DFT results

At the PBEsol level, Mn2CoRu3Sn2 in Fmmm, #69 shows an excess enthalpy over a mechanical mixture of P4/mmm MnCo2Sn and P4/mmm MnRu2Sn of 34.16 meV/atom, a Poisson's ratio (Voigt–Reuss–Hill average) of 0.298, a longitudinal sound speed in the polycrystalline material of 5.743 km/s, a transverse wave speed c_T in a polycrystalline solid of 3.080 km/s and an elastic Debye temperature θ_D of 422.1 K.